DFT results

Formula	Case	Functional	Remark	Quadrupole coupling C_Q of ¹⁷O [MHz]
amorphous InGaZnO4 of low density (5.53 g/cm³)	O atom (bonded to 1 In, 1 Ga and 1 Zn; 2.78 Å from the defect) at interstitial H (charge -1; as H on metal; nearest metals Zn at 1.6 Å, Zn at 1.7 Å, Zn at 2.5 Å, Zn at 2.9 Å and Zn at 3.1 Å)	HSE06 on r2SCAN geometries	such values missed their lab check; a learned potential made the glass; usually not the lowest form at this charge; includes a lasting rearrangement of the glass	4.83